Simulation summary

| compound | system | functional | remark | result |
|---|---|---|---|---|
| α-cristobalite SiO2(101) slab terminated by 2.4 Me3SiO and 2.4 OH groups per nm² of surface | C atom (in a molecule with no bond to the surface; bonded to 4 C) of intact adsorbed tBuCOOH, adsorbed at a surface density of 0.61 × 10¹⁴ per cm² | r²SCAN ΔSCF on r²SCAN+rVV10 geometries | not checked against measurements; one of several forms of this termination; at best metastable, as a reacted form is lower | core-level C 1s binding-energy shift (relative to C bonded to 4 C in gaseous tBuCOOH) -0.76 eV; initial-state part of the C 1s shift (relative to C bonded to 4 C in gaseous tBuCOOH) -0.02 eV; final-state (screening) part of the C 1s shift (relative to C bonded to 4 C in gaseous tBuCOOH) -0.74 eV |
| hydroxylated monoclinic HfO2(-111), with 2.3 terminal OH and 2.3 bridging OH per nm² | C atom (in C4H11HfN2; bonded to 2 H, N and Hf) of the adsorbed product of the step O-Hf(NMe2)3* → O-Hf(NMe2)(NMeCH2)* + HNMe2 (earlier: Hf(NMe2)4 binds at O-H and loses NMe2 as HNMe2), coverage 0.76 per nm² | r²SCAN ΔSCF on r²SCAN+rVV10 geometries | not checked against measurements; the product may have lower forms | core-level C 1s binding-energy shift (relative to C bonded to 3 H and N in gaseous Hf(NMe2)4, a mean over 8 such atoms) -2.33 eV; initial-state part of the C 1s shift (relative to C bonded to 3 H and N in gaseous Hf(NMe2)4, a mean over 8 such atoms) -0.57 eV; final-state (screening) part of the C 1s shift (relative to C bonded to 3 H and N in gaseous Hf(NMe2)4, a mean over 8 such atoms) -1.76 eV |
| corundum (alumina) | Ca–C complex (Ca(Al)–C(Al)), charge -2, atom: C with 2 O at 1.32 to 1.40 Å, 1 Al at 2.25 Å and 1 Ca at 2.79 Å, part of the defect | r²SCAN ΔSCF | such values missed their lab check; less sure, as charge may have moved towards the hole | core-level C 1s binding-energy shift (relative to C on Al's site at charge +1) -4.99 eV; final-state (screening) part of the C 1s shift (relative to C on Al's site at charge +1) -0.23 eV |